Calculated properties

r2SCAN on r2SCAN+rVV10 geometries predicts that a C atom (in C3H6O; bonded to 3 H and C; C-C 1.52 Å) of reacted acetone (inserted into a surface Si-O bond) on amorphous SiO2 with 4.1 OH per nm² (coverage 0.69 per nm²) (remark: one small patch, and a learned potential made the glass; the surface is metastable, as it has a lower form; other products may be lower) has a ground-state Bader charge of C of 0.05 e, a C Bader charge (core-hole state, incl. hole charge) of -1.09 e and a Bader electron gain ΔN of the adsorbate in response to core ionization (overestimates the transferred charge) of 0.17.